a collision-limit estimate on ωB97M-V//PBE0-D3(BJ) run on gas-phase reaction Ge(EtCp)2 → Ge(EtCp) + EtCp (remark: not checked against measurements) finished: log10 of an upper bound on the high-pressure rate constant in s⁻¹ (200 °C) = -8.3, log10 of an upper bound on the high-pressure rate constant in s⁻¹ (300 °C) = -3.2, log10 of an upper bound on the high-pressure rate constant in s⁻¹ (400 °C) = 0.4
DFT-PBEsol run on CaTiO3 (perovskite, 8 f.u.) with 1 Mg-for-Ti and 2 Ta-for-Ti substitutions, most favorable arrangement found, cell and ions relaxed, space group P1, pseudo-cubic axes with a ≤ b ≤ c, monodomain fixed-strain response at 0 K (remark: the same calculation in r2SCAN+rVV10 missed its lab check; the cell is polar, so this may be a frozen ferroelectric's response; r2SCAN+rVV10 overestimates undoped CaTiO3's permittivity) finished: mean static permittivity = 119, static permittivity along a = 138, static permittivity along b = 159, static permittivity along c = 59.3